Computed values

10H-ZnS [P63mc], neutral Zn vacancy, site 2b at 1/3 2/3 0.1, Zn-rich by DFT (r2SCAN) -> formation energy E_f 4.7 eV
BaYMn2O5 [P4/mmm], neutral O-site vacancy, under O-rich conditions, 4i site with fractional coordinates 0, 0.5, 0.32 by r2SCAN+U -> formation energy E_f 4.2 eV
Rh2O3 [Pbcn], neutral Rh vacancy, Rh-rich by DFT (r2SCAN) -> formation energy E_f 2.5 eV
KTaP2O6(P2O7) [P212121], neutral O vacancy, site 4a at 0.15 0.94 0.09, O-rich by DFT (r2SCAN) -> formation energy E_f 3.6 eV